{"formula": "pre-reaction complex of the gas-phase protolysis AlCl3 + HN(CH3)2 → Al(N(CH3)2)Cl2 + HCl", "case": "spin multiplicity 1", "xc": "ωB97X-D3(BJ)", "aluminum–chlorine distance for the bond that the reaction cleaves [Å]": 2.11, "Mayer bond order of the reaction's scissile Al–Cl bond": 1.14, "hydrogen–nitrogen distance for the bond that the reaction cleaves [Å]": 1.02, "Mayer bond order of the reaction's scissile H–N bond": 0.93, "Al-N bond distance (bond that forms during the reaction) [Å]": 1.99, "Mayer bond order of the new Al–N bond made by the reaction": 0.63}
{"formula": "metathesis reaction AlCl3 + SiH2I2 → AlCl2I + SiH2ClI in the gas phase", "xc": "ωB97X-D3(BJ)", "length of the reacting Al–Cl bond in the first reactant [Å]": 2.07, "MBO of the reacting Al–Cl bond in reactant 1": 1.27, "Hirshfeld charge q_Al in reactant 1 [e]": 0.54, "bond distance d(Si–I) (reactant 2, reacting bond) [Å]": 2.41, "Si–I Mayer bond order in the second reactant (reacting bond)": 1.18, "Hirshfeld (stockholder) charge of silicon in the second reactant [e]": 0.24}
{"formula": "transition structure for formation of RhH(CO)2 and Al(CH3)2Cl via gas-phase ligand exchange of RhCl(CO)2 with AlH(CH3)2", "case": "S = 0 pathway, step 2 of 2", "xc": "ωB97X-D3(BJ)", "Al-Cl bond distance (bond that forms during the reaction) [Å]": 2.18, "Mayer bond order of the new Al–Cl bond made by the reaction": 0.87}
{"formula": "gas-phase TaCl5···Al(C2H5)3 adduct formed prior to ligand exchange to Ta(C2H5)Cl4 and Al(C2H5)2Cl", "case": "spin multiplicity 1", "xc": "ωB97X-D3(BJ)", "Al-Cl bond distance (bond that forms during the reaction) [Å]": 2.52, "Mayer bond order of the new Al–Cl bond made by the reaction": 0.35}
{"formula": "metathesis reaction AlCl3 + Al(C2H5)3 → Al(C2H5)Cl2 + Al(C2H5)2Cl in the gas phase", "xc": "ωB97X-D3(BJ)", "length of the reacting Al–Cl bond in the first reactant [Å]": 2.07, "MBO of the reacting Al–Cl bond in reactant 1": 1.27, "Hirshfeld charge q_Al in reactant 1 [e]": 0.54, "bond distance d(Al–C) (reactant 2, reacting bond) [Å]": 1.96, "Al–C Mayer bond order in the second reactant (reacting bond)": 1.03, "Hirshfeld (stockholder) charge of aluminum in the second reactant [e]": 0.57}
{"formula": "SiH2Cl2···Al(CH3)2Cl product complex formed by gas-phase ligand exchange between SiHCl3 and AlH(CH3)2", "case": "spin multiplicity 1", "xc": "ωB97X-D3(BJ)", "Al-Cl bond distance (bond that forms during the reaction) [Å]": 2.15, "Mayer bond order of the new Al–Cl bond made by the reaction": 0.99}
{"formula": "gaseous AlCl2(NSi2H6)⁻", "case": "doublet, anion of: dichloro(disilylamido)aluminium", "xc": "ωB97X-D3(BJ)", "r(Al-Cl) (center to ligand) [Å]": 2.200, "Al–N distance [Å]": 1.858, "Cl–Al–Cl valence angle [°]": 109, "smallest angle subtended at aluminum by its chlorine and nitrogen neighbours [°]": 104, "largest ∠Cl–Al–N [°]": 107}
{"formula": "an intermediate of the gas-phase ligand exchange AlCl3 + Al(C2H5)3 → Al(C2H5)Cl2 + Al(C2H5)2Cl", "case": "singlet, with both the old and the new bonds", "xc": "ωB97X-D3(BJ)", "aluminum–chlorine distance for the bond that the reaction cleaves [Å]": 2.25, "Mayer bond order of the reaction's scissile Al–Cl bond": 0.70, "aluminum–carbon distance for the bond that the reaction cleaves [Å]": 2.22, "Mayer bond order of the reaction's scissile Al–C bond": 0.50, "Al-C bond distance (bond that forms during the reaction) [Å]": 2.05, "Mayer bond order of the new Al–C bond made by the reaction": 0.74}
{"formula": "intermediate of the gas-phase ligand exchange TiCl4 + Al(N(CH3)2)3 → Ti(N(CH3)2)Cl3 + Al(N(CH3)2)2Cl", "case": "singlet, with both the reactant and the product bonds", "xc": "ωB97X-D3(BJ)", "Al-Cl bond distance (bond that forms during the reaction) [Å]": 2.22, "Mayer bond order of the new Al–Cl bond made by the reaction": 0.72}
{"formula": "Al(CH3)Cl2···Al(CH3)2Cl product complex formed by gas-phase ligand exchange between AlCl3 and Al(CH3)3", "case": "spin multiplicity 1", "xc": "ωB97X-D3(BJ)", "Al-Cl bond distance (bond that forms during the reaction) [Å]": 2.31, "Mayer bond order of the new Al–Cl bond made by the reaction": 0.59}
{"formula": "gaseous AlCl2(NC4H8)⁺", "case": "doublet, cation of: dichloro(pyrrolidino)aluminium", "xc": "ωB97X-D3(BJ)", "r(Al-Cl) (center to ligand) [Å]": 2.036, "Al–N distance [Å]": 1.895, "Cl–Al–Cl valence angle [°]": 134, "∠Cl–Al–N [°]": 113}
{"formula": "ligand-exchange intermediate for SnCl2(g) + AlH3(g) → SnHCl(g) + AlH2Cl(g)", "case": "singlet, with both the reactant and the product bonds", "xc": "ωB97X-D3(BJ)", "Al-Cl bond distance (bond that forms during the reaction) [Å]": 2.27, "Mayer bond order of the new Al–Cl bond made by the reaction": 0.68}
{"formula": "gaseous AlCl2(NSi2H6)⁺", "case": "doublet, cation of: dichloro(disilylamido)aluminium", "xc": "ωB97X-D3(BJ)", "r(Al-Cl) (center to ligand) [Å]": 2.037, "Al–N distance [Å]": 1.883, "Cl–Al–Cl valence angle [°]": 135, "∠Cl–Al–N [°]": 112}
{"formula": "an intermediate of the gas-phase ligand exchange RhCl(CO)2 + AlH(CH3)2 → RhH(CO)2 + Al(CH3)2Cl", "case": "singlet, with both the old and the new bonds", "xc": "ωB97X-D3(BJ)", "Al-Cl bond distance (bond that forms during the reaction) [Å]": 2.26, "Mayer bond order of the new Al–Cl bond made by the reaction": 0.68}
{"formula": "gaseous AlCl(SMe)⁺", "case": "singlet, cation of: chloro(methanethiolato)aluminium", "xc": "ωB97X-D3(BJ)", "Al–Cl distance [Å]": 2.006, "Al–S distance [Å]": 2.088, "∠Cl–Al–S [°]": 179}
{"formula": "ligand-exchange intermediate for TiCl4(g) + AlI3(g) → TiCl3I(g) + AlClI2(g)", "case": "singlet, with both the reactant and the product bonds", "xc": "ωB97X-D3(BJ)", "Al-Cl bond distance (bond that forms during the reaction) [Å]": 2.21, "Mayer bond order of the new Al–Cl bond made by the reaction": 0.79}
{"formula": "reactant complex of the gas-phase ligand exchange Co(tmeda)Cl2 + AlH3 → CoH(tmeda)Cl + AlH2Cl", "case": "quartet; tmeda: tetramethylethylenediamine", "xc": "ωB97X-D3(BJ)", "Al-Cl bond distance (bond that forms during the reaction) [Å]": 2.35, "Mayer bond order of the new Al–Cl bond made by the reaction": 0.56}
{"formula": "ZnHCl···AlH2Cl product complex formed by gas-phase ligand exchange between ZnCl2 and AlH3", "case": "spin multiplicity 1", "xc": "ωB97X-D3(BJ)", "Al-Cl bond distance (bond that forms during the reaction) [Å]": 2.10, "Mayer bond order of the new Al–Cl bond made by the reaction": 1.16}
{"formula": "transition structure for formation of MoH(O)2Cl and AlH2Cl via gas-phase ligand exchange of MoO2Cl2 with AlH3", "case": "S = 0 pathway, step 2 of 2", "xc": "ωB97X-D3(BJ)", "Al-Cl bond distance (bond that forms during the reaction) [Å]": 2.20, "Mayer bond order of the new Al–Cl bond made by the reaction": 0.80}
{"formula": "MoO2(CH3)Cl···Al(CH3)2Cl product complex formed by gas-phase ligand exchange between MoO2Cl2 and Al(CH3)3", "case": "spin multiplicity 1", "xc": "ωB97X-D3(BJ)", "Al-Cl bond distance (bond that forms during the reaction) [Å]": 2.26, "Mayer bond order of the new Al–Cl bond made by the reaction": 0.64}
{"formula": "ligand-exchange intermediate for TiCl4(g) + AlH3(g) → TiHCl3(g) + AlH2Cl(g)", "case": "singlet, with both the reactant and the product bonds", "xc": "ωB97X-D3(BJ)", "Al-Cl bond distance (bond that forms during the reaction) [Å]": 2.27, "Mayer bond order of the new Al–Cl bond made by the reaction": 0.62}
{"formula": "an intermediate of the gas-phase ligand exchange RhCl(CO)2 + Al(N(CH3)2)3 → Rh(N(CH3)2)(CO)2 + Al(N(CH3)2)2Cl", "case": "singlet, with both the old and the new bonds", "xc": "ωB97X-D3(BJ)", "Al-Cl bond distance (bond that forms during the reaction) [Å]": 2.28, "Mayer bond order of the new Al–Cl bond made by the reaction": 0.64}
{"formula": "pre-reaction complex of the gas-phase protolysis AlCl3 + CH3CH(CH3)OH → Al(CH3CH(CH3)O)Cl2 + HCl", "case": "spin multiplicity 1", "xc": "ωB97X-D3(BJ)", "aluminum–chlorine distance for the bond that the reaction cleaves [Å]": 2.11, "Mayer bond order of the reaction's scissile Al–Cl bond": 1.15, "hydrogen–oxygen distance for the bond that the reaction cleaves [Å]": 0.97, "Mayer bond order of the reaction's scissile H–O bond": 0.93, "Al-O bond distance (bond that forms during the reaction) [Å]": 1.89, "Mayer bond order of the new Al–O bond made by the reaction": 0.59}
{"formula": "gaseous AlClBr", "case": "name: bromochloroaluminium", "xc": "ωB97X-D3(BJ)", "Al–Cl distance [Å]": 2.098, "Al–Br distance [Å]": 2.255, "∠Br–Al–Cl [°]": 118}
{"formula": "gas-phase AlCl3···AlH(CH3)2 adduct formed prior to ligand exchange to AlHCl2 and Al(CH3)2Cl", "case": "spin multiplicity 1", "xc": "ωB97X-D3(BJ)", "Al-Cl bond distance (bond that forms during the reaction) [Å]": 2.31, "Mayer bond order of the new Al–Cl bond made by the reaction": 0.60}
{"formula": "the product complex of the gas-phase ligand exchange BCl3 + Al(N(CH3)2)3 → BCl2N(CH3)2 + Al(N(CH3)2)2Cl", "case": "singlet", "xc": "ωB97X-D3(BJ)", "Al-Cl bond distance (bond that forms during the reaction) [Å]": 2.13, "Mayer bond order of the new Al–Cl bond made by the reaction": 1.17}
{"formula": "ligand-exchange reaction Ni(tmeda)Cl2(g) + AlH3(g) → NiH(tmeda)Cl(g) + AlH2Cl(g)", "case": "tmeda: tetramethylethylenediamine", "xc": "ωB97X-D3(BJ)", "interatomic distance R(Al-Cl) of the newly created bond in the second product [Å]": 2.10, "Al–Cl Mayer bond order in the second product (new bond)": 1.18, "charge on the aluminum centre in the second product by Hirshfeld partitioning [e]": 0.52}
{"formula": "gaseous AlCl(NMe2)2", "case": "name: chlorobis(dimethylamido)aluminium", "xc": "ωB97X-D3(BJ)", "Al–Cl distance [Å]": 2.104, "r(Al-N) (center to ligand) [Å]": 1.765, "smallest angle subtended at aluminum by its chlorine and nitrogen neighbours [°]": 117, "largest ∠Cl–Al–N [°]": 118, "N–Al–N valence angle [°]": 125}
{"formula": "gaseous AlCl(PH3)⁺", "case": "doublet, cation of: chloro(phosphine)aluminium", "xc": "ωB97X-D3(BJ)", "Al–Cl distance [Å]": 2.057, "Al–P distance [Å]": 2.476, "∠Cl–Al–P [°]": 102}
{"formula": "MoHCl4···Al(CH3)2Cl product complex formed by gas-phase ligand exchange between MoCl5 and AlH(CH3)2", "case": "doublet state", "xc": "ωB97X-D3(BJ)", "Al-Cl bond distance (bond that forms during the reaction) [Å]": 2.26, "Mayer bond order of the new Al–Cl bond made by the reaction": 0.66}
{"formula": "gaseous AlCl2(OSiMe3)", "xc": "PBE0-D3(BJ)", "d_Al-Cl (central atom-ligand bond) [Å]": 2.073, "d_Al-O (central atom-ligand bond) [Å]": 1.658, "intrinsic atomic orbital charge on the central Al [e]": 1.20, "QTAIM charge on the central Al [e]": 2.45}
{"formula": "gaseous AlCl⁻", "case": "doublet, anion of: aluminium monochloride", "xc": "ωB97X-D3(BJ)", "remark": "more diffuse functions might bind the anion more", "Al–Cl distance [Å]": 2.279}